formula	symmetry	case	theory	remark	result	experimental value
ZrFe2C	Fm-3m	-	MACE-MPA-0 (machine-learned potential)	-	elastic stiffness c11 121.6 GPa; elastic stiffness c12 177.5 GPa; elastic stiffness c44 -272.2 GPa	-
LaMnRuSi2	I-4m2	-1.5% uniaxial strain along [100]	GGA-PBEsol	-	V/N 17 Å^3/atom	-
SnFe2PbO6	P4/mmm	at a pressure of 6 GPa	MACE-MPA-0 (machine-learned potential)	-	V/N 12 Å^3/atom	-
BiCuLuI	P3m1	-	PET-OMat-S+D3(BJ) (machine-learned potential)	-	elastic stiffness c44 2.78 GPa	-
IrRuO4	P2_1/c	(001) plane strained biaxially by -1.5%	r2SCAN meta-GGA	-	electronic DOS in a window of about ±0.4 eV centered on the Fermi energy 0.543 states/eV per atom; strain energy 7.403 meV atom⁻¹; direction-averaged in-plane stress σip (positive for tension) -8.055 GPa	-
AlIn3P4	P-43m	(001) plane strained biaxially by -1.2%	r2SCAN meta-GGA	-	D_calc 4.279 g/cc; mean distance to the closest neighbouring atom 2.443 angstrom; shortest bond length from P to its first coordination sphere 2.385 angstrom; distance from phosphorus to the furthest atom in its first coordination sphere 2.540 angstrom; strain component in the direction normal to (001) 1.267 %	-
BiLiTe2	R3m	-	GGA-PBEsol	-	V/N 36 Å^3/atom	-
WTa3Si8	Immm	-	GGA-PBE	-	D_calc 9.100 g/cc; mean distance to the closest neighbouring atom 2.666 angstrom; lattice parameter a 4.625 angstrom; b 8.115 angstrom; unit-cell parameter c 9.251 angstrom; ⟨dNN⟩ (Ta site, 10-fold coordination) 2.689 angstrom	-
Al2GaAs3	I-4m2	-	GGA-PBE	-	average electron effective mass 0.10 m0	-
Sc2Ge2Se5	-	sheet, in-plane εxx = εyy = +2%	r²SCAN+rVV10	-	ionization energy 6.0 eV	-
Ni2GeSi	P21	-	MACE-MPA-0 (machine-learned potential)	-	V/N 12 Å^3/atom	-
PbSi6C7	R3m	(0001) plane strained biaxially by -1.5%	PET-MAD-S 1.6 (machine-learned potential)	-	strain energy 7.674 meV atom⁻¹; direction-averaged in-plane stress σip (positive for tension) -7.391 GPa	-
In3GaSe3S	P3m1	+2.4% uniaxial strain along [11-20]	PBE+D3(BJ)	-	lattice parameter a 3.929 angstrom; unit-cell parameter c 16.23 angstrom; D_calc 5.149 g/cc; mean distance to the closest neighbouring atom 2.584 angstrom; shortest bond length from Ga to its first coordination sphere 2.519 angstrom; distance from gallium to the furthest atom in its first coordination sphere 2.626 angstrom	-
Ni4Pt2Si3	Amm2	-0.5% uniaxial strain along [010]	MACE-MPA-0 (machine-learned potential)	-	V/N 13 Å^3/atom	-
TaTi	Pmmn	-	r2SCAN meta-GGA	-	electronic DOS in a window of about ±0.4 eV centered on the Fermi energy 1.090 states/eV per atom	-
Sr3SnSe	P3m1	on the lattice of Sr3GeSe	HSE06@PBE	-	theoretical minimum direct band gap 1.093 eV	-
Nb4V2C3	P-3m1	-	PET-OMat-S (machine-learned potential)	-	elastic stiffness c44 38.08 GPa; ν (Hill average) 0.360; longitudinal wave speed cL in a polycrystal 6.419 km/s; polycrystalline shear wave velocity 3.001 km/s; θD^el 425.9 K	-
LiGaTe2 (lithium gallium telluride)	P4/mmm	-	GGA-PBEsol	-	V/N 24 Å^3/atom	-
HfSiC2	R3m	-	GGA-PBE	-	formation enthalpy 0.0 eV per atom	-
LaNbO4 (lanthanum niobate)	P2/c	-	GGA-PBEsol	-	formation enthalpy -3.2 eV per atom	-
ScIn3N4	Pm	-	DFT-LDA	doubtful: it includes the strain energy of another functional's geometry	formation enthalpy -0.6 eV per atom	-
hexagonal InNi2	-	at a pressure of 6 GPa	GGA-PBE	-	lattice parameter a 4.265 angstrom; unit-cell parameter c 5.178 angstrom; D_calc 9.455 g/cc; mean distance to the closest neighbouring atom 2.505 angstrom; shortest bond length from In to its first coordination sphere 2.462 angstrom; distance from indium to the furthest atom in its first coordination sphere 2.782 angstrom	InNi2 (β, B8, P63/mmc) at ambient pressure: a = 4.19, c = 5.15 Å
NiCoSi4	R-3m	-	MACE-MPA-0 (machine-learned potential)	-	formation enthalpy -0.4 eV per atom	-
Cs2HgTe2	Pbam	-	GGA-PBEsol	-	average electron effective mass 0.35 m0	-